DFT results

Experiment gives unstrained KNbO3 (Amm2) an electronic permittivity of 4.69 and a refractive index of 2.3. PBEsol predicts that rhombohedral KNbO3 (space group R3m) (uniaxial [1-100] strain of +1.5%, laterally clamped) has a minimum optical phonon frequency ω_min at the Γ point (imaginary modes negative) of 163.9 cm^-1, an orientationally averaged electronic relative permittivity εr,∞ of 5.408 and a polarization-averaged long-wavelength refractive index of 2.325.

HSE06 gives Ti2NiPd intermetallic (space group P4mm) a minimum optical phonon frequency ω_min at the Γ point (imaginary modes negative) of 134.8 cm^-1.

PBEsol gives the iron cobalt aluminum carbide FeCo2AlC (space group P4/mmm) (+2% (100) biaxial strain, out-of-plane dimension fixed) a minimum optical phonon frequency ω_min at the Γ point (imaginary modes negative) of 164.8 cm^-1.

LDA gives PbSiS4 (space group I-4) (remark: doubtful: it relaxed to a cell whose proportions differ from the given one's by over 8%) a minimum optical phonon frequency ω_min at the Γ point (imaginary modes negative) of 75.98 cm^-1.

PBEsol predicts that TiZn2Ga intermetallic (space group P4/mmm) (keeping the VZn2Ga lattice) has a minimum optical phonon frequency ω_min at the Γ point (imaginary modes negative) of 164.8 cm^-1, a phonon-limited in-plane resistivity ρab at 300 K of 7.652 μΩ cm, a phonon-limited resistivity along the c axis at 300 K of 10.22 μΩ cm, an electron-phonon coupling constant λ of 0.152 and an average distance an electron travels between collisions at 300 K of 17.96 nm.

HISS gives the nickel copper antimonide NiCuSb2 (space group P-3m1) a minimum optical phonon frequency ω_min at the Γ point (imaginary modes negative) of 109.1 cm^-1.

PBEsol predicts that CuInPbTe3Se (space group P1) (on the lattice of CuInSnTe3Se) has a minimum optical phonon frequency ω_min at the Γ point (imaginary modes negative) of 37.69 cm^-1.

PET-OMat-S (machine-learned potential) gives the cesium magnesium tin telluride Cs2MgSnTe4 (space group I-42m) a minimum optical phonon frequency ω_min at the Γ point (imaginary modes negative) of 35.94 cm^-1.

PBEsol predicts that Ga2AlAs3 (space group P3m1) (at 1 GPa) has a minimum optical phonon frequency ω_min at the Γ point (imaginary modes negative) of 57.06 cm^-1, a direction-averaged lattice contribution to the thermal conductivity at 300 K of 32.96 W/m-K, a basal-plane (⊥ c) lattice thermal conductivity at T = 300 K of 35.55 W/m-K and a mean phonon thermal conductivity κph at 300 K, excluding phonon-isotope scattering of 33.41 W/m-K.

PET-OMat-S (machine-learned potential) gives TiNb2CN2 (space group P3m1) a minimum optical phonon frequency ω_min at the Γ point (imaginary modes negative) of 134.4 cm^-1.

r2SCAN predicts that AgYSn2 intermetallic (space group P4/mmm) has a minimum optical phonon frequency ω_min at the Γ point (imaginary modes negative) of 58.36 cm^-1.

MACE-MPA-0 (machine-learned potential) gives Sc2PC (space group R-3m) a minimum optical phonon frequency ω_min at the Γ point (imaginary modes negative) of 201.2 cm^-1.

r2SCAN predicts that the copper mercury gallium telluride CuHg2GaTe4 (space group Cm) has a minimum optical phonon frequency ω_min at the Γ point (imaginary modes negative) of 19.07 cm^-1.

Experimentally, unstrained SiC (6H, P63mc) has an electronic permittivity of 6.7 (300 K) and a refractive index of 2.7. PBEsol predicts that moissanite-6H (SiC) (+3% (11-20) biaxial strain, out-of-plane dimension fixed) has a minimum optical phonon frequency ω_min at the Γ point (imaginary modes negative) of 136.3 cm^-1, an orientationally averaged electronic relative permittivity εr,∞ of 7.374 and a polarization-averaged long-wavelength refractive index of 2.716.

r2SCAN gives Al2Ga2SbAs3 (space group Pmm2) ((001)-plane biaxial strain: +1.5%) a minimum optical phonon frequency ω_min at the Γ point (imaginary modes negative) of 61.35 cm^-1.

MACE-MPA-0 (machine-learned potential) predicts that VNb3 intermetallic (space group P4/mmm) has a minimum optical phonon frequency ω_min at the Γ point (imaginary modes negative) of 137.7 cm^-1.

PBEsol predicts that Sc3Ti3Ru2Al4 intermetallic (space group I4/mmm) (+4.5% [100]/[001] shear strain) has a minimum optical phonon frequency ω_min at the Γ point (imaginary modes negative) of 124.6 cm^-1.

LC-ωPBE predicts that BaSrBiVO6 (space group R3) has a minimum optical phonon frequency ω_min at the Γ point (imaginary modes negative) of 97.94 cm^-1.

r2SCAN gives the tin silicide SnSi3 (space group Imm2) (+0.8% uniaxial strain parallel to [001]) a minimum optical phonon frequency ω_min at the Γ point (imaginary modes negative) of 50.63 cm^-1.

Experiment gives AlN (P63mc) an electronic permittivity of 4.6 and a refractive index of 2.15 (at 413.3 nm). r2SCAN gives the aluminum nitride AlN (space group R3m) a minimum optical phonon frequency ω_min at the Γ point (imaginary modes negative) of 144.4 cm^-1, an orientationally averaged electronic relative permittivity εr,∞ of 4.246, a polarization-averaged long-wavelength refractive index of 2.061 and a birefringence Δn (ne − no) of 0.018.

rev-vdW-DF2 gives InSBr (space group P3m1) a minimum optical phonon frequency ω_min at the Γ point (imaginary modes negative) of 63.44 cm^-1, a direction-averaged lattice contribution to the thermal conductivity at 300 K of 1.379 W/m-K, a basal-plane (⊥ c) lattice thermal conductivity at T = 300 K of 1.764 W/m-K, a lattice thermal conductivity κL along c at 300 K of 0.610 W/m-K and a mean phonon thermal conductivity κph at 300 K, excluding phonon-isotope scattering of 1.387 W/m-K.

HSE06 predicts that TaRh2Zn intermetallic (space group P4/mmm) has a minimum optical phonon frequency ω_min at the Γ point (imaginary modes negative) of 93.02 cm^-1.

PBEsol predicts that LaHSe2 (space group P21/m) (on the lattice of LaHS2) has a minimum optical phonon frequency ω_min at the Γ point (imaginary modes negative) of -188.7 cm^-1, an orientationally averaged electronic relative permittivity εr,∞ of 7.580 and a polarization-averaged long-wavelength refractive index of 2.753.

PBEsol predicts that Cd5Al3 (space group P4/mmm) has a minimum optical phonon frequency ω_min at the Γ point (imaginary modes negative) of 47.65 cm^-1.